DFT results

1. WC (P-6m2), free-standing 1.85 nm thick (0001) film, 13 atomic layers, both faces W-terminated, 300 K, current along [11-20]: PBEsol + non-self-consistent spin-orbit coupling on rescaled r2SCAN geometries (remark: not checked against measurements) ballistic conductance per unit width 8.88 G₀/nm, area-normalized ballistic conductance 0.374 ×10¹⁵ S/m², ratio of ballistic conductance per cross-sectional area to that of the bulk 1.25, CRTA conductivity divided by the bulk value at identical τ 1.25
2. Ir (Fm-3m, #225), substrate-free layer, 1.73 nm thick, parallel to the (100) plane, 9 monolayers, 300 K, transport along [001]: DFT (r2SCAN) (remark: not checked against measurements) ballistic electrical conductance per unit width with a rigid -0.2 eV shift of the Fermi level 36.9 G₀/nm, ballistic electrical conductance per unit width with a rigid -0.1 eV shift of the Fermi level 35.4 G₀/nm, ballistic electrical conductance per unit width with a rigid +0.1 eV shift of the Fermi level 39.6 G₀/nm, ballistic electrical conductance per unit width with a rigid +0.2 eV shift of the Fermi level 40.3 G₀/nm
3. MoP (molybdenum phosphide) (P-6m2, #187), substrate-free layer, 0.49 nm thick, parallel to the (11-20) plane, 3 monolayers, 300 K, transport along [0001]: PBEsol + non-self-consistent spin-orbit coupling on rescaled r2SCAN geometries (remark: not checked against measurements) ballistic electrical conductance per unit width with a rigid -0.2 eV shift of the Fermi level 2.32 G₀/nm, ballistic electrical conductance per unit width with a rigid -0.1 eV shift of the Fermi level 1.58 G₀/nm, ballistic electrical conductance per unit width with a rigid +0.1 eV shift of the Fermi level 2.40 G₀/nm, ballistic electrical conductance per unit width with a rigid +0.2 eV shift of the Fermi level 2.62 G₀/nm
4. RuAl (Pm-3m), free-standing 1.9 nm thick (110) film, 9 atomic layers, with 7.9 N atoms/nm² adsorbed in an ordered layer on the top face, 300 K, current along [1-10]: RPBE on rescaled r2SCAN geometries (remark: not checked against measurements) ballistic conductance per unit width 17.6 G₀/nm, area-normalized ballistic conductance 0.708 ×10¹⁵ S/m², ratio of ballistic conductance per cross-sectional area to that of the bulk 0.533, CRTA conductivity divided by the bulk value at identical τ 0.334
5. TiN (titanium nitride) (Fm-3m, #225), substrate-free layer, 0.45 nm thick, parallel to the (110) plane, 3 monolayers, 300 K, transport along [1-10]: RPBE on rescaled r2SCAN geometries (remark: not checked against measurements) ballistic conductance per unit width 5.39 G₀/nm, area-normalized ballistic conductance 0.922 ×10¹⁵ S/m², ratio of ballistic conductance per cross-sectional area to that of the bulk 0.749, CRTA conductivity divided by the bulk value at identical τ 0.468
6. Pt (Fm-3m, #225), substrate-free layer, 1.36 nm thick, parallel to the (111) plane, 6 monolayers, 300 K, transport along [10-1]: DFT-PBEsol (remark: not checked against measurements) ballistic electrical conductance per unit width with a rigid -0.2 eV shift of the Fermi level 34.8 G₀/nm, ballistic electrical conductance per unit width with a rigid -0.1 eV shift of the Fermi level 34.6 G₀/nm, ballistic electrical conductance per unit width with a rigid +0.1 eV shift of the Fermi level 28.3 G₀/nm, ballistic electrical conductance per unit width with a rigid +0.2 eV shift of the Fermi level 24.4 G₀/nm
7. Al3Sc (Pm-3m), free-standing 0.71 nm thick (111) film, 3 atomic layers, with 3.5 N atoms/nm² adsorbed in an ordered layer on the top face, 300 K, current along [1-21]: RPBE on rescaled r2SCAN geometries (remark: not checked against measurements) ballistic electrical conductance per unit width with a rigid -0.2 eV shift of the Fermi level 4.14 G₀/nm, ballistic electrical conductance per unit width with a rigid -0.1 eV shift of the Fermi level 4.16 G₀/nm, ballistic electrical conductance per unit width with a rigid +0.1 eV shift of the Fermi level 3.45 G₀/nm, ballistic electrical conductance per unit width with a rigid +0.2 eV shift of the Fermi level 3.53 G₀/nm
8. NiAl (Pm-3m), free-standing 0.72 nm thick (100) film, 5 atomic layers, both faces Al-terminated, with 6.1 F atoms/nm² adsorbed in an ordered layer on the top face, 300 K, current along [011]: RPBE on rescaled r2SCAN geometries (remark: not checked against measurements) ballistic conductance per unit width 8.00 G₀/nm, area-normalized ballistic conductance 0.850 ×10¹⁵ S/m², ratio of ballistic conductance per cross-sectional area to that of the bulk 0.853, CRTA conductivity divided by the bulk value at identical τ 0.860